crystal	space group	case	method	result
HfFe4Al	F-43m	-	r²SCAN+rVV10	electronic DOS in a window of about ±0.4 eV centered on the Fermi energy 0.715 states/eV per atom; spin polarisation near the Fermi level -17.67 %; largest single-site spin moment (m_max) 2.200 μB
WPtAl	I-4m2	-	WC	electronic DOS in a window of about ±0.4 eV centered on the Fermi energy 0.483 states/eV per atom
BaAg3Sn	I4mm	-	rev-vdW-DF2	electronic DOS in a window of about ±0.4 eV centered on the Fermi energy 0.443 states/eV per atom
HfPd9Zn2	P4/mmm	Fe substituting for Pd (site 3 of 4), 1 in 18	r²SCAN	electronic DOS in a window of about ±0.4 eV centered on the Fermi energy 0.592 states/eV per atom; spin polarisation near the Fermi level -11.86 %; total spin moment ms of the cell 4.971 μB; largest single-site spin moment (m_max) 3.550 μB
Sc3Pt2Au	P4/mmm	neutral vacancy on the Sc sublattice (8-fold site), calculated in a cell of 24 atoms	r²SCAN	electronic DOS in a window of about ±0.4 eV centered on the Fermi energy 0.552 states/eV per atom
Pd6AuIn8	R-3	neutral Au-on-Pd antisite, 30-atom cell	HISS	electronic DOS in a window of about ±0.4 eV centered on the Fermi energy 0.274 states/eV per atom
PdAl2	Pnma	-	LDA	electronic DOS in a window of about ±0.4 eV centered on the Fermi energy 0.249 states/eV per atom
ordered Zr0.8Ti0.2C	R-3m	neutral N at an interstitial site, calculated in a cell of 30 atoms	HSE	electronic DOS in a window of about ±0.4 eV centered on the Fermi energy 0.123 states/eV per atom
ZrV15C8S8	P3m1	-	LDA	electronic DOS in a window of about ±0.4 eV centered on the Fermi energy 0.715 states/eV per atom
RuIrCu2Al8	C222	-	GGA-PBEsol	electronic DOS in a window of about ±0.4 eV centered on the Fermi energy 0.384 states/eV per atom
Sc8CS4	R-3m	neutral Ar at an interstitial site, calculated in a cell of 26 atoms	GGA-PBEsol	electronic DOS in a window of about ±0.4 eV centered on the Fermi energy 0.521 states/eV per atom
Zr3AlC2 MAX phase	-	-	r²SCAN+SOC	electronic DOS in a window of about ±0.4 eV centered on the Fermi energy 0.276 states/eV per atom
L12 Pt3Ag	Pm-3m	Ir on the Ag site, 1 out of 8	BEEF-vdW	electronic DOS in a window of about ±0.4 eV centered on the Fermi energy 0.990 states/eV per atom
Ca2Pd4Ga3Sn	P-4m2	neutral vacancy on the Ga sublattice (4-fold site), calculated in a cell of 30 atoms	r²SCAN	electronic DOS in a window of about ±0.4 eV centered on the Fermi energy 0.468 states/eV per atom
La2Ni3Ga2	P21/m	neutral vacancy on the Ni sublattice (6-fold site), calculated in a cell of 28 atoms	HSE	electronic DOS in a window of about ±0.4 eV centered on the Fermi energy 0.465 states/eV per atom
SrPd2Zn	C2/m	neutral Zn interstitial, 36-atom cell	r²SCAN	electronic DOS in a window of about ±0.4 eV centered on the Fermi energy 0.325 states/eV per atom
AuCuSn2	P1	-	HISS	electronic DOS in a window of about ±0.4 eV centered on the Fermi energy 0.307 states/eV per atom
Ta2Nb3C2N3	P3m1	-	HSE	electronic DOS in a window of about ±0.4 eV centered on the Fermi energy 0.361 states/eV per atom
PrZn3P3	P63/mmc	-	r²SCAN	electronic DOS in a window of about ±0.4 eV centered on the Fermi energy 0.431 states/eV per atom; spin polarisation near the Fermi level 86.48 %; largest single-site spin moment (m_max) 2.059 μB
ordered Ge2.5Si2.5C	P1	neutral Li at an interstitial site, calculated in a cell of 48 atoms	GGA-PBEsol	electronic DOS in a window of about ±0.4 eV centered on the Fermi energy 0.172 states/eV per atom
CaB2NbO6	R-3	neutral Li at an interstitial site, calculated in a cell of 40 atoms	OFR2	electronic DOS in a window of about ±0.4 eV centered on the Fermi energy 0.645 states/eV per atom
FeIr4ZnGa2	P4/mmm	-	r²SCAN	electronic DOS in a window of about ±0.4 eV centered on the Fermi energy 0.202 states/eV per atom; spin polarisation near the Fermi level 13.27 %; largest single-site spin moment (m_max) 3.441 μB
La5Pb3Sb	P63/mcm	-	GGA-PBEsol	electronic DOS in a window of about ±0.4 eV centered on the Fermi energy 0.995 states/eV per atom
ordered ScSe0.25S0.75	Cmmm	Cl on the S site (site 1 of 2), 1 out of 12	r²SCAN+SOC	electronic DOS in a window of about ±0.4 eV centered on the Fermi energy 0.505 states/eV per atom
Sb3Se2	C2/m	-	r²SCAN	electronic DOS in a window of about ±0.4 eV centered on the Fermi energy 0.360 states/eV per atom
VIr2Te4Se2	Cm	-	GGA-PBEsol	electronic DOS in a window of about ±0.4 eV centered on the Fermi energy 0.518 states/eV per atom; spin polarisation near the Fermi level 26.51 %; largest single-site spin moment (m_max) 1.321 μB; mixing energy relative to VIr2Te6 and VIr2Se6 in the C2/m structure 32.44 meV atom⁻¹
Ba2InReO6	Fm-3m	Tl on the In site, 1 out of 4	GGA-PBEsol	electronic DOS in a window of about ±0.4 eV centered on the Fermi energy 0.341 states/eV per atom; spin polarisation near the Fermi level 45.89 %; total spin moment ms of the cell 5.998 μB; largest single-site spin moment (m_max) 1.340 μB
Mn2AuS4	Fd-3m	Bi on the Au site, 1 out of 4	r²SCAN	electronic DOS in a window of about ±0.4 eV centered on the Fermi energy 0.547 states/eV per atom; spin polarisation near the Fermi level 30.26 %; total spin moment ms of the cell 28.7 μB; largest single-site spin moment (m_max) 3.524 μB
CSi7	P-4m2	P on the Si site (site 2 of 4), 1 out of 28	GGA-PBEsol	electronic DOS in a window of about ±0.4 eV centered on the Fermi energy 0.123 states/eV per atom
WMoRhAl5	P4/mmm	Cd on the Al site (next to 6 Al, 2 Mo, 2 Rh and 2 W), 1 out of 20	HSE	electronic DOS in a window of about ±0.4 eV centered on the Fermi energy 0.531 states/eV per atom
Y2Pt4NiGa3	C222	-	TASK	electronic DOS in a window of about ±0.4 eV centered on the Fermi energy 0.468 states/eV per atom
Si6C	R3m	Ge on the C site (site 1 of 2), 1 out of 8	rev-vdW-DF2	electronic DOS in a window of about ±0.4 eV centered on the Fermi energy 0.081 states/eV per atom